First-principles data

spin-polarized r2SCAN+rVV10 on geometries relaxed without spin run on orthorhombic (Pca2_1) Hf0.5Zr0.5O2(001) ferroelectric capacitor with Ti-terminated TiN(111) electrodes at zero bias, 8 cation planes thick, ordered alloy, rock-salt TiN strained to fit the film, abrupt single-domain model, polarization counted from cubic fluorite, with 1/2 O added and 1/2 H added for each outermost cation at its top interface (remark: not checked against measurements) finished: energy of the up-polarized state relative to the down-polarized state = -0.19 J m⁻²
PBEsol with a finer k-mesh on r2SCAN+rVV10 geometries run on orthorhombic (Pca2_1) ZrO2(001) ferroelectric capacitor with Ti-terminated TiN(111) electrodes at zero bias, 8 cation planes thick, rock-salt TiN strained to fit the film, abrupt single-domain model, polarization counted from cubic fluorite, with 1/2 O removed and 1/2 F added for each outermost cation at its top interface (remark: not checked against measurements) finished: energy of the up-polarized state relative to the down-polarized state = -0.22 J m⁻²